First-principles data

At the WC level, the (111) surface of L12 Pt3Sn (space group Pm-3m) (4.6 Å film) shows a density of states within about 0.2 eV of the Fermi energy of 1.040 states/eV per atom. At the PBEsol level, Mg2CdZnO4 (space group P3m1) shows a bulk modulus of 118 GPa. At the LDA level, an ultrathin sheet of MoSSe (space group R3m) (layer number N = 1) (remark: doubtful) shows an ionisation energy of 6.25 eV. At the LDA level, a neutral O interstitial in PbC4O4 (space group I4_1/amd) (periodic cell with 36 atoms) shows a total spin moment m_s of the cell of 2 μ_B and a largest single-site spin moment (m_max) of 1.573 μ_B.